Simulation summary

| formula | case | method | remark | base-10 logarithm of the reaction probability per incident gas molecule at 300 °C, if not blocked by the layer |
|---|---|---|---|---|
| CH₃CH₂I* dissociation to C₂H₅* + I* on F/Mo(110) with 10.7 F atoms/nm² | supercell area of 1.12 nm² | harmonic transition-state theory on rev-vdW-DF2 | this method missed its lab check on clean surfaces' barriers; the layer has a lower arrangement that the search missed; the layer rearranges into a higher form than its reference, and a lower one may exist; any barrier to entering the layer is left out; further bonds break past the saddle | 0.0 |
| the reaction CH3CH2I* → CH2CH2I* + H* on Rh(111) precovered with 1.9 (MeCp) per nm² | 1.57 nm² cell | harmonic transition-state theory on optB88-vdW//rev-vdW-DF2 | the same calculation in rev-vdW-DF2 missed its lab check on clean surfaces' barriers; any barrier to entering the layer is left out; only an estimate, as no saddle converged; may be too fast, as any rise to the separated fragments isn't counted; a reactant or product has no intact minimum; further bonds break past the saddle | -1.6 |
| bond cleavage in H₂O* to yield OH* and H* on Ru(101̄5) with an acetylacetonate adlayer of 1.8 ligands nm⁻² | 1.69 nm² cell, acac: acetylacetonate | harmonic transition-state theory on rev-vdW-DF2 | this method missed its lab check on clean surfaces' barriers; any barrier to entering the layer is left out | -1.1 |